Relaxed structures from a DFT study of Ag on Si's site in SiC (F-43m); 3C polytype

They can include metastable forms, forms that only their symmetry keeps from distorting, and reference structures, such as a clean host or a free molecule. Many lattices were held, and may come from another functional. Learned potentials proposed many of the starting structures, and made any amorphous part.

A supercell with the defect (1 Ag, 108 C and 107 Si atoms, net moment 3 μB), relaxed in HSE06:
216
Lattice="0 13.0701 0 -13.0701 0 0 0 0 13.0701" pbc="T T T"
Si -8.712 0 0
Si -4.358 0 0
Ag 0 0.001 0
Si -6.535 2.179 0
Si -2.204 2.204 0.006
Si -4.368 4.368 0.002
Si 0 4.358 0
Si -10.891 6.535 0
Si -6.535 6.535 0
Si -2.179 6.535 0
Si -8.702 8.702 0.001
Si -4.368 8.702 -0.001
Si 0 8.712 0
Si -10.866 10.866 0.006
Si -6.535 10.891 0
C -7.625 1.09 1.09
C -3.272 1.092 1.092
C -9.779 3.291 1.093
C -5.449 3.27 1.091
C -1.092 3.272 1.092
C -11.98 5.446 1.09
C -3.27 5.449 1.091
C -7.619 5.451 1.091
C -9.8 7.621 1.091
C -5.451 7.619 1.091
C -1.09 7.624 1.09
C -11.978 9.798 1.092
C -7.621 9.8 1.091
C -3.29 9.78 1.093
C -9.798 11.978 1.092
C -5.446 11.98 1.09
C -11.834 1.236 1.236
C -1.236 11.834 1.236
Si -6.535 0 2.179
Si -2.204 0.006 2.204
Si -8.708 2.182 2.182
Si -4.362 2.181 2.182
Si -0.006 2.204 2.204
Si -10.888 4.362 2.182
Si -6.535 4.359 2.181
Si -2.182 4.361 2.182
Si -8.711 6.535 2.181
Si -4.359 6.535 2.181
Si 0 6.535 2.179
Si -10.889 8.708 2.182
Si -6.535 8.711 2.181
Si -2.182 8.708 2.182
Si -13.064 10.866 2.204
Si -8.709 10.888 2.182
Si -4.362 10.888 2.182
Si -10.866 13.064 2.204
C -9.78 1.093 3.29
C -5.449 1.091 3.27
C -1.092 1.092 3.272
C -11.978 3.291 3.29
C -7.622 3.271 3.271
C -3.269 3.269 3.269
C -9.799 5.449 3.271
C -5.446 5.446 3.269
C -1.091 5.449 3.27
C -11.979 7.621 3.27
C -7.624 7.624 3.269
C -3.271 7.622 3.271
C -9.801 9.801 3.269
C -5.448 9.799 3.271
C -1.093 9.78 3.29
C -11.978 11.978 3.272
C -7.621 11.979 3.27
C -3.29 11.977 3.29
Si -4.368 0.001 4.368
Si 0 0 4.358
Si -10.888 2.182 4.362
Si -6.535 2.181 4.359
Si -2.182 2.181 4.362
Si -8.712 4.358 4.359
Si -4.359 4.359 4.359
Si -0.002 4.368 4.368
Si -10.889 6.535 4.359
Si -6.535 6.535 4.358
Si -2.181 6.535 4.359
Si -8.711 8.711 4.359
Si -4.358 8.712 4.358
Si 0.001 8.702 4.368
Si -10.889 10.888 4.362
Si -6.535 10.889 4.359
Si -2.182 10.888 4.362
Si -8.702 13.069 4.368
C -11.98 1.09 5.446
C -3.27 1.091 5.449
C -9.799 3.271 5.449
C -5.446 3.269 5.446
C -1.091 3.27 5.449
C -7.623 5.447 5.447
C -3.269 5.446 5.446
C -9.801 7.624 5.446
C -5.446 7.624 5.446
C -11.979 9.8 5.449
C -7.624 9.801 5.446
C -3.271 9.799 5.448
C -9.8 11.979 5.449
C -1.09 11.98 5.446
C -7.619 1.091 5.451
C -11.979 5.451 5.451
C -1.091 7.619 5.451
C -5.451 11.979 5.451
Si -10.891 0 6.535
Si -6.535 0 6.535
Si -2.179 0 6.535
Si -8.711 2.181 6.535
Si -4.359 2.181 6.535
Si 0 2.179 6.535
Si -10.889 4.359 6.535
Si -6.535 4.358 6.535
Si -2.181 4.359 6.535
Si -8.712 6.535 6.535
Si -4.358 6.535 6.535
Si 0 6.535 6.535
Si -10.889 8.711 6.535
Si -6.535 8.712 6.535
Si -2.181 8.711 6.535
Si -8.711 10.889 6.535
Si -4.359 10.889 6.535
Si 0 10.891 6.535
C -9.8 1.091 7.622
C -5.451 1.091 7.619
C -1.09 1.09 7.625
C -11.979 3.27 7.622
C -7.624 3.269 7.624
C -3.271 3.271 7.621
C -9.801 5.446 7.624
C -5.447 5.447 7.623
C -1.091 5.451 7.619
C -11.979 7.619 7.619
C -7.623 7.624 7.624
C -3.269 7.624 7.624
C -9.799 9.799 7.622
C -5.446 9.801 7.624
C -1.091 9.8 7.621
C -11.98 11.98 7.624
C -7.619 11.979 7.619
C -3.27 11.979 7.621
Si -8.702 0.001 8.702
Si 0 0 8.712
Si -10.889 2.181 8.709
Si -6.535 2.181 8.711
Si -2.182 2.182 8.708
Si -13.069 4.368 8.702
Si -8.712 4.358 8.712
Si -4.359 4.358 8.712
Si -10.889 6.535 8.711
Si -6.535 6.535 8.712
Si -2.181 6.535 8.711
Si -8.712 8.712 8.712
Si -4.359 8.711 8.711
Si -0.001 8.702 8.702
Si -10.888 10.888 8.708
Si -6.535 10.889 8.711
Si -2.182 10.888 8.709
Si -4.368 13.069 8.702
C -11.978 1.092 9.798
C -7.622 1.091 9.8
C -3.291 1.093 9.78
C -9.801 3.269 9.801
C -5.449 3.271 9.799
C -1.093 3.291 9.779
C -11.979 5.448 9.8
C -7.624 5.446 9.801
C -3.271 5.449 9.799
C -9.799 7.621 9.799
C -5.446 7.624 9.801
C -1.091 7.621 9.8
C -11.977 9.78 9.78
C -7.622 9.799 9.799
C -3.269 9.801 9.801
C -9.779 11.977 9.779
C -5.449 11.979 9.8
C -1.092 11.978 9.798
Si -10.866 0.005 10.866
Si -6.535 0 10.891
Si -13.065 2.204 10.866
Si -8.709 2.181 10.889
Si -4.362 2.182 10.888
Si -10.889 4.361 10.889
Si -6.535 4.359 10.889
Si -2.182 4.362 10.888
Si -8.711 6.535 10.889
Si -4.359 6.535 10.889
Si 0 6.535 10.891
Si -10.888 8.708 10.888
Si -6.535 8.711 10.889
Si -2.182 8.708 10.889
Si -8.708 10.888 10.888
Si -4.362 10.888 10.889
Si -0.006 10.866 10.866
Si -2.204 13.064 10.866
C -1.237 1.236 11.834
C -11.834 11.834 11.834
C -9.798 1.092 11.978
C -5.446 1.09 11.98
C -11.978 3.272 11.978
C -7.622 3.27 11.979
C -3.291 3.291 11.977
C -9.8 5.448 11.979
C -1.09 5.446 11.98
C -5.451 5.451 11.979
C -11.98 7.624 11.98
C -7.619 7.619 11.979
C -3.27 7.621 11.979
C -9.78 9.78 11.977
C -5.449 9.8 11.979
C -1.092 9.798 11.978
C -7.624 11.98 11.98
C -3.272 11.978 11.978
Si -10.866 2.204 13.065
Si -8.702 4.368 13.069
Si -2.204 10.866 13.064

A supercell with the defect (1 Ag, 108 C and 107 Si atoms, net moment 1 μB), relaxed in HSE06:
216
Lattice="0 13.0701 0 -13.0701 0 0 0 0 13.0701" pbc="T T T"
Si -8.712 0 0
Si -4.358 0 0
Si -6.535 2.179 0
Si -2.205 2.206 0.01
Si -4.368 4.368 0.002
Si 0 4.358 0
Si -10.891 6.535 0
Si -6.535 6.535 0
Si -2.179 6.535 0
Si -8.702 8.702 0.001
Si 0 8.712 0.001
Si -10.868 10.868 0.004
Si -6.535 10.891 0
Ag -0.001 13.059 0.01
C -7.624 1.09 1.09
C -3.272 1.092 1.093
C -9.78 3.29 1.092
C -5.448 3.27 1.091
C -1.091 3.272 1.092
C -11.98 5.446 1.09
C -3.27 5.449 1.091
C -7.619 5.451 1.091
C -9.8 7.621 1.091
C -5.452 7.619 1.091
C -1.09 7.624 1.09
C -11.978 9.798 1.092
C -7.621 9.8 1.091
C -3.292 9.778 1.093
C -9.798 11.978 1.091
C -5.445 11.98 1.09
C -11.839 1.23 1.231
C -1.237 11.833 1.238
Si -6.535 0 2.179
Si -2.204 0.005 2.206
Si -8.708 2.182 2.182
Si -4.361 2.182 2.182
Si -0.005 2.201 2.203
Si -10.888 4.362 2.182
Si -6.535 4.359 2.181
Si -2.181 4.361 2.182
Si -8.711 6.535 2.181
Si -4.359 6.535 2.181
Si 0 6.535 2.179
Si -10.889 8.709 2.181
Si -6.536 8.712 2.181
Si -2.182 8.707 2.183
Si -13.067 10.865 2.205
Si -8.71 10.889 2.181
Si -4.363 10.888 2.183
Si -10.868 13.066 2.202
C -9.779 1.092 3.29
C -5.449 1.091 3.27
C -1.093 1.092 3.273
C -11.977 3.29 3.289
C -7.621 3.271 3.271
C -3.269 3.27 3.269
C -9.799 5.449 3.271
C -5.446 5.446 3.269
C -1.091 5.449 3.27
C -11.979 7.621 3.27
C -7.624 7.624 3.269
C -3.272 7.621 3.271
C -9.8 9.801 3.269
C -5.449 9.799 3.271
C -1.093 9.777 3.293
C -11.978 11.978 3.273
C -7.621 11.979 3.27
C -3.292 11.977 3.292
Si -8.702 -0.001 4.368
Si -4.369 0.002 4.369
Si 0 0 4.358
Si -10.887 2.182 4.361
Si -6.535 2.181 4.359
Si -2.181 2.182 4.361
Si -8.711 4.359 4.358
Si -4.359 4.359 4.359
Si -0.001 4.368 4.367
Si -10.889 6.535 4.358
Si -6.535 6.535 4.358
Si -2.181 6.535 4.359
Si -13.069 8.701 4.369
Si -8.711 8.712 4.358
Si -4.359 8.712 4.359
Si -10.888 10.889 4.361
Si -6.536 10.889 4.358
Si -2.182 10.887 4.363
C -11.98 1.09 5.445
C -3.27 1.091 5.449
C -9.799 3.271 5.449
C -5.446 3.27 5.446
C -1.091 3.27 5.449
C -7.623 5.447 5.447
C -3.269 5.446 5.446
C -9.8 7.624 5.446
C -5.447 7.623 5.447
C -11.979 9.8 5.449
C -7.624 9.801 5.446
C -3.271 9.799 5.449
C -9.8 11.979 5.449
C -1.09 11.98 5.446
C -7.618 1.091 5.451
C -11.979 5.451 5.451
C -1.091 7.618 5.452
C -5.452 11.979 5.452
Si -10.891 0 6.535
Si -6.535 0 6.535
Si -2.179 0 6.535
Si -8.711 2.181 6.535
Si -4.359 2.181 6.535
Si 0 2.179 6.535
Si -10.889 4.359 6.535
Si -6.535 4.358 6.535
Si -2.181 4.359 6.535
Si -8.712 6.535 6.535
Si -4.358 6.535 6.535
Si 0 6.535 6.535
Si -10.889 8.712 6.535
Si -6.535 8.712 6.535
Si -2.181 8.711 6.535
Si -8.711 10.889 6.535
Si -4.359 10.889 6.535
Si 0 10.891 6.535
C -9.8 1.091 7.622
C -5.451 1.092 7.619
C -1.09 1.09 7.624
C -11.979 3.27 7.622
C -7.624 3.27 7.624
C -3.271 3.271 7.621
C -9.801 5.446 7.624
C -5.446 5.447 7.624
C -1.091 5.451 7.619
C -11.979 7.619 7.619
C -7.623 7.623 7.624
C -3.269 7.624 7.624
C -9.799 9.799 7.621
C -5.446 9.801 7.624
C -1.091 9.8 7.622
C -11.98 11.98 7.624
C -7.619 11.979 7.619
C -3.27 11.979 7.622
Si -8.702 0.002 8.702
Si 0 0 8.712
Si -10.888 2.181 8.71
Si -6.535 2.181 8.711
Si -2.182 2.182 8.707
Si -13.068 4.368 8.702
Si -8.712 4.359 8.712
Si -4.358 4.359 8.711
Si -10.889 6.535 8.712
Si -6.535 6.535 8.712
Si -2.181 6.535 8.711
Si -8.712 8.712 8.712
Si -4.359 8.711 8.711
Si -0.001 8.703 8.702
Si -10.888 10.888 8.708
Si -6.535 10.889 8.711
Si -2.181 10.889 8.709
Si -4.368 13.068 8.702
C -11.978 1.091 9.799
C -7.621 1.091 9.8
C -3.29 1.093 9.78
C -9.801 3.269 9.801
C -5.448 3.271 9.799
C -1.093 3.29 9.78
C -11.979 5.448 9.8
C -7.624 5.446 9.801
C -3.271 5.448 9.799
C -9.799 7.622 9.799
C -5.446 7.624 9.801
C -1.091 7.621 9.8
C -11.977 9.781 9.78
C -7.621 9.8 9.799
C -3.269 9.801 9.8
C -9.78 11.978 9.78
C -5.448 11.98 9.8
C -1.091 11.978 9.798
Si -10.867 0.004 10.869
Si -6.535 0 10.891
Si -13.061 2.205 10.865
Si -8.71 2.181 10.889
Si -4.362 2.182 10.888
Si -10.889 4.36 10.889
Si -6.535 4.359 10.889
Si -2.182 4.363 10.888
Si -8.712 6.535 10.889
Si -4.359 6.535 10.889
Si 0 6.535 10.891
Si -10.887 8.709 10.888
Si -6.535 8.712 10.889
Si -2.181 8.709 10.889
Si -8.708 10.888 10.888
Si -4.361 10.888 10.888
Si -0.005 10.867 10.869
Si -2.206 13.061 10.864
C -1.244 1.244 11.826
C -11.839 11.839 11.84
C -9.798 1.092 11.978
C -5.445 1.09 11.98
C -11.978 3.271 11.979
C -7.621 3.27 11.979
C -3.29 3.29 11.977
C -9.8 5.448 11.979
C -1.09 5.446 11.98
C -5.45 5.451 11.978
C -11.98 7.625 11.98
C -7.619 7.619 11.979
C -3.27 7.621 11.979
C -9.779 9.78 11.978
C -5.448 9.8 11.979
C -1.093 9.797 11.978
C -7.624 11.981 11.98
C -3.272 11.977 11.978
Si -10.867 2.2 13.066
Si -8.702 4.368 13.069
Si -4.369 8.701 13.068
Si -2.204 10.864 13.066
